Q: What does r2SCAN+rVV10 give for the band of the antisymmetric deformation of CH3 bonded to N (mixed with the umbrella of CH3 bonded to N; 12 modes per cell) at the reacting site after the step La-O-H* + Hf(NMe2)4 → La-O-Hf(NMe2)3* + HNMe2 (earlier: LaCp3 binds at O-H and loses Cp as CpH, then H2O replaces the grafted group's Cp with OH, releasing CpH (twice)) on α-cristobalite SiO2(101) with 4.9 single silanols per nm² (1.6 nm² cell) (remark: not checked against measurements; other bonds also changed, which the equation doesn't show; the product may have lower forms)?
A: The infrared intensity (per cell, field normal to the surface) is 20 km/mol.